Calculated properties

Formula & Space group & Functional & Formation enthalpy [eV/atom] & measured \\
\hline
GaIr$_3$Ba$_4$ & P$\bar{3}$m1 & DFT-r2SCAN & -0.38 & - \\
RuRhP & Pnma & DFT-PBEsol & -0.57 & - \\
InHgAsSe & P$\bar{4}$m2 & DFT-PBE & -0.20 & - \\
InBa$_2$O$_3$Cl & P4/nmm & r2SCAN+rVV10 & -2.66 & - \\
rocksalt PbTe & - & r2SCAN+rVV10 & -0.49 & formation enthalpy = -16.4 kcal/mol (298 K) \\
CeFe2Ge2 & I4/mmm & DFT-r2SCAN & -0.44 & - \\
IrOs$_3$B$_4$ & Pmm2 & DFT-r2SCAN & -0.24 & - \\
Cu$_3$TlSe$_2$ & C2/m & r2SCAN+rVV10 & -0.24 & - \\
ordered Ga$_{1.125}$Al$_{0.875}$O$_3$ & R3 & DFT-r2SCAN & -2.60 & - \\
Re$_3$Ge$_3$As$_4$ & Im$\bar{3}$m & DFT-r2SCAN & 0.00 & - \\
Be$_7$Te$_5$Se$_2$ & P2$_1$ & DFT-HSE06 & -0.60 & - \\
1T-TiLiS$_2$ & - & r2SCAN+rVV10 & -1.65 & - \\